Calculations on Cs2In2As2O (space group C2/m) with HSE12 (remark: doubtful) yield a mh* (harmonic average over directions) of 0.725 m_0.
With MS-B86bl, we obtain for monoclinic Pb4Cd3Te2SSe4 (space group Cm, monoclinic) (remark: doubtful: the gap is so narrow that the bands may be inverted) a mh* (harmonic average over directions) of 0.206 m_0.
With DFT-HSE06, we obtain for monoclinic H2MgHgO2F2 (space group Pm, monoclinic) a mh* (harmonic average over directions) of 2.104 m_0.
With DFT-r2SCAN, we obtain for monoclinic KNa2Au3C6 (space group C2/m, monoclinic) a mh* (harmonic average over directions) of 0.792 m_0, a Hill shear modulus of 22.00 GPa, a Hill Young's modulus EH of 56.97 GPa, a frequency of the highest optical mode at Γ in the computed cell of 2043 cm^-1, an isotropic Poisson ratio (VRH) of 0.295 and a speed of sound (longitudinal, polycrystalline) of 3.839 km/s.
With DFT-PBEsol, we obtain for monoclinic Ga3Al3SbP2As3 (space group Cm, monoclinic) a mh* (harmonic average over directions) of 0.205 m_0, a Hill shear modulus of 41.48 GPa, a Hill Young's modulus EH of 104.4 GPa, a frequency of the highest optical mode at Γ in the computed cell of 397.2 cm^-1, an E_mix (ref. GaAlPAs and GaAlSbAs, both R3m) of 0.502 meV/atom and an isotropic Poisson ratio (VRH) of 0.258.
With rVV10, we obtain for V2MnBr6 (space group C2/m) (remark: not the ground state; doubtful) a mh* (harmonic average over directions) of 5.869 m_0.
With r2SCAN+SOC, we obtain for tetragonal BeTl2GeTe4 (space group I-42m, tetragonal) a mh* (harmonic average over directions) of 0.530 m_0.
Calculations on monoclinic Cs2PbZn2S4 (space group C2/m, monoclinic) with DFT-r2SCAN yield a mh* (harmonic average over directions) of 1.191 m_0.
With DFT-HSE06, we obtain for monoclinic Ca3PbGe2O8 (space group C2, monoclinic) a mh* (harmonic average over directions) of 1.279 m_0, a Hill shear modulus of 35.03 GPa, a Hill Young's modulus EH of 93.22 GPa, a frequency of the highest optical mode at Γ in the computed cell of 772.1 cm^-1, an isotropic Poisson ratio (VRH) of 0.331 and a speed of sound (longitudinal, polycrystalline) of 5.321 km/s.
Calculations on Ca2Mg2SiGe (space group Imma) with DFT-r2SCAN (remark: doubtful: the gap is so narrow that the bands may be inverted) yield a mh* (harmonic average over directions) of 0.209 m_0.
With r2SCAN+rVV10, we obtain for Ge3S2I2 (space group C2/m) a mh* (harmonic average over directions) of 0.163 m_0.
Calculations on cubic FrRbMnF6 (space group F-43m, cubic) with DFT-PBEsol (remark: doubtful) yield a mh* (harmonic average over directions) of 5.284 m_0.
Calculations on monoclinic ordered Cd0.8Hg0.2Te (space group Cm, monoclinic) with DFT-PBEsol yield a mh* (harmonic average over directions) of 0.082 m_0, a Hill shear modulus of 14.16 GPa, a Hill Young's modulus EH of 38.15 GPa, an isotropic Poisson ratio (VRH) of 0.347 and a speed of sound (longitudinal, polycrystalline) of 3.108 km/s.
Calculations on orthorhombic Bi2S2Se (space group Immm, orthorhombic) with DFT-PBEsol (remark: doubtful) yield a mh* (harmonic average over directions) of 0.221 m_0.
With TPSS, we obtain for Cs2H4AsPO8 (space group C2) (remark: doubtful) a mh* (harmonic average over directions) of 6.638 m_0.
With SCAN, we obtain for orthorhombic GaAl3P2As2 (space group Amm2, orthorhombic) a mh* (harmonic average over directions) of 0.286 m_0.
With DFT-r2SCAN, we obtain for trigonal Mg6SSe5 (space group P31m, trigonal) a mh* (harmonic average over directions) of 0.655 m_0, a Hill shear modulus of 18.07 GPa, a Hill Young's modulus EH of 48.58 GPa, a second-order elastic constant C11 of 78.22 GPa, a second-order elastic constant C12 of 43.05 GPa and a second-order elastic constant C13 of 36.38 GPa.
Calculations on monoclinic SrCuInS3 (space group P21/m, monoclinic) with DFT-PBEsol (remark: doubtful) yield a mh* (harmonic average over directions) of 1.038 m_0.
Calculations on a free-standing 2D crystal of rhombohedral MgPSe3 (space group R-3, rhombohedral) (1-layer) with MVS yield a mh* (harmonic average over directions) of 0.573 m_0.
With EV93, we obtain for a free-standing 2D crystal of monoclinic ZrTeS4 (space group P2/m, monoclinic) (4 layers thick) (remark: doubtful) a mh* (harmonic average over directions) of 0.194 m_0.
Calculations on Sc3Al2As3Se3 (space group Pmm2) with LAK (remark: doubtful) yield a mh* (harmonic average over directions) of 1.318 m_0.
With r2SCAN+rVV10, we obtain for tetragonal Mg2AgGaSe4 (space group I-42m, tetragonal) (remark: doubtful) a mh* (harmonic average over directions) of 0.569 m_0.
With DFT-PBEsol, we obtain for a free-standing 2D crystal of BiSbTe2Se a mh* (harmonic average over directions) of 0.370 m_0 and a mixing enthalpy ΔH_mix with respect to BiSbTe3 and BiSbSe3 in the same 2D structure of 14.91 meV/atom.
With DFT-PBEsol, we obtain for monoclinic Zn3STeSe (space group Cc, monoclinic) a mh* (harmonic average over directions) of 0.265 m_0 and an E_mix (ref. Zn3SSe2 and Zn3STe2, both Cc) of 7.522 meV/atom.